crystal	symmetry	case	method	remark	single-band carrier concentration at 295 K from the absolute value of the mean R_H [×10²² cm⁻³]	μ_H/λ at 295 K (mean free path λ in nm) [cm²/(V s)]
tetragonal In5Hf2	P4/mbm	r2SCAN-relaxed structure	r2SCAN+SOC + Boltzmann transport with a constant mean free path	the same calculation in r2SCAN missed its lab check; so anisotropic that a polycrystal's value can lie far from the mean	0.886	3.20
orthorhombic In2PtCa	Cmcm	r2SCAN cell and atomic positions, with b > c > a	r2SCAN + Boltzmann transport with a constant mean free path	this method missed its lab check; the bands' parts of the mean Hall coefficient nearly cancel, so unequal scattering could change even its sign	23.0	0.175
Pt3Sb	I4/mmm	r2SCAN structure	LAK + Boltzmann transport with a constant mean free path	the same calculation in r2SCAN missed its lab check; so anisotropic that a polycrystal's value can lie far from the mean	0.367	3.20
SrPdAs	P63/mmc	r2SCAN structure	r2SCAN + Boltzmann transport with a constant mean free path	this method missed its lab check; so anisotropic that a polycrystal's value can lie far from the mean	0.835	4.51
hexagonal PdLi2	P6/mmm	r2SCAN-relaxed structure	LAK + Boltzmann transport with a constant mean free path	the same calculation in r2SCAN missed its lab check; the lattice has imaginary phonons at 295 K in one or more functionals; so anisotropic that a polycrystal's value can lie far from the mean	2.93	1.70
Ti2CS	P63/mmc	r2SCAN structure	r2SCAN + Boltzmann transport with a constant mean free path	this method missed its lab check	0.385	5.64
hexagonal Hg3Ca	P6_3/mmc	r2SCAN-relaxed structure	PBEsol + Boltzmann transport with a constant mean free path	the same calculation in r2SCAN missed its lab check	3.88	1.28
cubic InCu4Y	F-43m	r2SCAN-relaxed structure	r2SCAN + Boltzmann transport with a constant mean free path	this method missed its lab check; its Fermi surface is small, so slight doping could change this greatly; the bands' parts of the mean Hall coefficient nearly cancel, so unequal scattering could change even its sign	12.1	0.0202
orthorhombic CoLuC2	Amm2	crystal structure from r²SCAN, cell edges a, b, c in order of increasing length	LAK + Boltzmann transport with a constant mean free path	the same calculation in r2SCAN missed its lab check; so anisotropic that a polycrystal's value can lie far from the mean	4.35	0.663
Cu3Au-type Rh3Hf	-	r2SCAN-relaxed structure	HSE06 + Boltzmann transport with a constant mean free path	the same calculation in r2SCAN missed its lab check	3.86	2.01
CrB-type MoB	-	r²SCAN meta-GGA geometry, axes labelled b, a, c from longest to shortest	r2SCAN+SOC + Boltzmann transport with a constant mean free path	the same calculation in r2SCAN missed its lab check	7.29	1.17
hexagonal NiZr2As2	P6_3/mmc	r2SCAN-relaxed structure	HSE06 + Boltzmann transport with a constant mean free path	the same calculation in r2SCAN missed its lab check	0.224	6.25
orthorhombic CdPd2Ca2	Immm	crystal structure from r²SCAN, cell edges a, b, c in order of increasing length	HSE06 + Boltzmann transport with a constant mean free path	the same calculation in r2SCAN missed its lab check	13.0	0.345
C15 Pt2La	Fd-3m	r2SCAN-relaxed structure	PBEsol + Boltzmann transport with a constant mean free path	the same calculation in r2SCAN missed its lab check	0.334	7.22
orthorhombic V3GeC	Cmcm	r2SCAN cell and atomic positions, with b > c > a	r2SCAN + Boltzmann transport with a constant mean free path	this method missed its lab check; so anisotropic that a polycrystal's value can lie far from the mean	2.13	1.94
tetragonal In5RhLa	P4/mmm	r2SCAN-relaxed structure	HSE06 + Boltzmann transport with a constant mean free path	the same calculation in r2SCAN missed its lab check	3.80	0.856
C15b Be5Au	-	r2SCAN-relaxed structure	PBEsol + Boltzmann transport with a constant mean free path	the same calculation in r2SCAN missed its lab check	4.72	0.993
L12 NbRu3	Pm-3m	r2SCAN structure	LAK + Boltzmann transport with a constant mean free path	the same calculation in r2SCAN missed its lab check	8.12	1.56
hexagonal Nb3SnS6	P6_322	r2SCAN-relaxed structure	PBEsol + Boltzmann transport with a constant mean free path	the same calculation in r2SCAN missed its lab check; so anisotropic that a polycrystal's value can lie far from the mean	0.596	2.85
tetragonal Cd2Au4Ca	I4/mmm	r2SCAN-relaxed structure	LAK + Boltzmann transport with a constant mean free path	the same calculation in r2SCAN missed its lab check	12.0	0.325
orthorhombic Al2Ca3Ge2	Immm	crystal structure from r²SCAN, cell edges a, b, c in order of increasing length	LAK + Boltzmann transport with a constant mean free path	the same calculation in r2SCAN missed its lab check; so anisotropic that a polycrystal's value can lie far from the mean	2.64	0.620
Li4RhH4	I4/m	r2SCAN structure	PBEsol + Boltzmann transport with a constant mean free path	the same calculation in r2SCAN missed its lab check	2.12	1.49
orthorhombic Ga2NiY	Cmcm	r2SCAN cell and atomic positions, with b > c > a	LAK + Boltzmann transport with a constant mean free path	the same calculation in r2SCAN missed its lab check; so anisotropic that a polycrystal's value can lie far from the mean	2.56	1.39
rock-salt SnSb	Fm-3m	r2SCAN structure	LAK + Boltzmann transport with a constant mean free path	the same calculation in r2SCAN missed its lab check; without dispersion, so weakly bound layers or chains may lie too far apart	3.74	1.63
tetragonal Rh2BaP2	I4/mmm	r2SCAN-relaxed structure	LAK + Boltzmann transport with a constant mean free path	the same calculation in r2SCAN missed its lab check	4.24	1.08
CsCl-type MgPd	Pm-3m	r2SCAN structure	PBEsol + Boltzmann transport with a constant mean free path	the same calculation in r2SCAN missed its lab check; the lattice has imaginary phonons at 295 K in one or more functionals	10.7	0.729
LaSn	Cmcm	r2SCAN structure, axes c < a < b	HSE06 + Boltzmann transport with a constant mean free path	the same calculation in r2SCAN missed its lab check; so anisotropic that a polycrystal's value can lie far from the mean	1.85	1.44
hexagonal Zn5Y	P6/mmm	r2SCAN-relaxed structure	HSE06 + Boltzmann transport with a constant mean free path	the same calculation in r2SCAN missed its lab check	3.00	1.48
CrB-type YSi	-	r²SCAN meta-GGA geometry, axes labelled b, a, c from longest to shortest	HSE06 + Boltzmann transport with a constant mean free path	the same calculation in r2SCAN missed its lab check; so anisotropic that a polycrystal's value can lie far from the mean	6.10	0.578
hexagonal PbCaLi	P-6m2	r2SCAN-relaxed structure	r2SCAN + Boltzmann transport with a constant mean free path	this method missed its lab check	0.420	4.25
CaPtP	Pmc21	r2SCAN structure, axes a < c < b	r2SCAN + Boltzmann transport with a constant mean free path	this method missed its lab check; its Fermi surface is small, so slight doping could change this greatly; it has a gap, or nearly one, in some functional, so may be no metal; the bands' parts of the mean Hall coefficient nearly cancel, so unequal scattering could change even its sign; so anisotropic that a polycrystal's value can lie far from the mean	0.0560	2.81
SrHgSn	P63mc	r2SCAN structure	r2SCAN + Boltzmann transport with a constant mean free path	this method missed its lab check; its Fermi surface is small, so slight doping could change this greatly	0.0799	5.06